Computed values

Task: estimate the DFT (r2SCAN) result for monoclinic Sn$_{2}$Ge$_{2}$S$_{6}$SeTe (Cm, no. 8).
Answer: ΔH$_{mix}$ relative to Sn$_{4}$S$_{6}$SeTe (R3m) and Ge$_{4}$S$_{6}$SeTe (R3m) 8.905 meV/atom

Task: estimate the DFT (LDA) result for rhombohedral SnGe$_{3}$S$_{6}$SeTe (R3m, no. 160) (remark: doubtful: it includes the strain energy of another functional's geometry).
Answer: ΔH$_{mix}$ relative to Sn$_{4}$S$_{6}$SeTe (R3m) and Ge$_{4}$S$_{6}$SeTe (R3m) 6.326 meV/atom